DFT results

| formula | space group | system | theory | remark | result |
|---|---|---|---|---|---|
| IrSi | Pnma | dissolved Mg, rich limits set by the pure elements or spontaneous vacancies, ignoring other compounds | RPBE on r²SCAN geometries | not checked against measurements | equilibrium activation energy of diffusion as an interstitial, from its most stable site (Ir-rich) 2.57 eV; equilibrium activation energy of diffusion as an interstitial, from its most stable site (Si-rich) 3.40 eV |
| RuSi | Pm-3m | dissolved Re, rich limits set by the pure elements or spontaneous vacancies, ignoring other compounds | r2SCAN | not checked against measurements | equilibrium activation energy of diffusion as an interstitial, from its most stable site (Ru-rich) 9.55 eV; equilibrium activation energy of diffusion as an interstitial, from its most stable site (Si-rich) 9.82 eV |
| ZrC | Fm-3m | Pt dissolved, chemical potentials bounded by the elemental phases or spontaneous vacancy formation, competing compounds not considered | r2SCAN | not checked against measurements | equilibrium activation energy of diffusion as an interstitial, from its most stable site (Zr-rich) 6.20 eV; equilibrium activation energy of diffusion as an interstitial, from its most stable site (C-rich) 5.27 eV |
| RhSi | Pnma | Mn dissolved, chemical potentials bounded by the elemental phases or spontaneous vacancy formation, competing compounds not considered | optB86b-vdW on r²SCAN geometries | not checked against measurements | equilibrium activation energy of diffusion as an interstitial, from its most stable site (Rh-rich) 2.77 eV; equilibrium activation energy of diffusion as an interstitial, from its most stable site (Si-rich) 3.98 eV |
| TaC | Fm-3m | dissolved Ga, rich limits set by the pure elements or spontaneous vacancies, ignoring other compounds | RPBE on r²SCAN geometries | not checked against measurements | equilibrium activation energy of diffusion as an interstitial, from its most stable site (Ta-rich) 8.48 eV; equilibrium activation energy of diffusion as an interstitial, from its most stable site (C-rich) 8.90 eV |
| WC | P-6m2 | Os dissolved, chemical potentials bounded by the elemental phases or spontaneous vacancy formation, competing compounds not considered | optB86b-vdW on r²SCAN geometries | not checked against measurements | equilibrium activation energy of diffusion as an interstitial, from its most stable site (W-rich) 11.52 eV; equilibrium activation energy of diffusion as an interstitial, from its most stable site (C-rich) 12.01 eV |
| WSi2 | I4/mmm | Ir dissolved, chemical potentials bounded by the elemental phases or spontaneous vacancy formation, competing compounds not considered | optB86b-vdW on r²SCAN geometries | not checked against measurements; may not be converged with the cell's size; this route is in doubt | equilibrium activation energy of diffusion as an interstitial, from its most stable site (W-rich) 6.40 eV; equilibrium activation energy of diffusion as an interstitial, from its most stable site (Si-rich) 7.32 eV |